## AlCpCl2 adsorbed on Al-terminated RuAl(100)
rev-vdW-DF2 results
smallest bond length between Al of the adsorbate and Ru of the surface: 2.46 angstrom
shortest bond between an Al atom of the adsorbate and an Al atom of the surface: 2.77 angstrom
smallest bond length between Cl of the adsorbate and Al of the surface: 2.40 angstrom
d(Al–C) in the adsorbate: 2.06 angstrom
longest C-C bond length in the adsorbate: 1.46 angstrom
d(Al–Cl) in the adsorbate: 2.35 angstrom

## Al(hfac)(CH3) adsorbed on Ru(0001), hfac: hexafluoroacetylacetonate
rev-vdW-DF2 results
smallest bond length between Al of the adsorbate and Ru of the surface: 2.69 angstrom
smallest bond length between O of the adsorbate and Ru of the surface: 2.12 angstrom
smallest bond length between C of the adsorbate and Ru of the surface: 2.17 angstrom
d(Al–C) in the adsorbate: 1.95 angstrom
d_max(Al-O) within the adsorbate: 1.86 angstrom
d_max(O-C) within the adsorbate: 1.42 angstrom